Computed values

Task: estimate the TASK result for an O vacancy with 2 N in place of 2 O beside it near the interface of amorphous HfO2 on amorphous InGaZn4O7 (z = 0.2 Å into amorphous HfO2, with z = 0 at interface 1) (remark: one site in one model; shallow levels aren't counted; involves a charge at which two N have bonded as N2 or its anion; the defect moves or rebonds away from this site; its depth differs with its charge).
Answer: stable charge state at the VBM of amorphous InGaZn4O7 6 e

Task: estimate the HSE06 hybrid DFT result for O interstitial near the amorphous Al2O3/amorphous InGaZn4O7 interface (in amorphous InGaZn4O7, 5.7 Å away from interface 1, relaxed coordination 1 × Ga + 2 × Zn in charge state +1 and 3 × Ga in charge state -2) (remark: one site in one model; shallow levels aren't counted; includes a wider rearrangement of the stack; the defect moves or rebonds away from this site; its depth differs with its charge).
Answer: stable charge state at the VBM of amorphous InGaZn4O7 1 e and stable charge state with the Fermi level at the conduction band minimum of a-InGaZn4O7 -2 e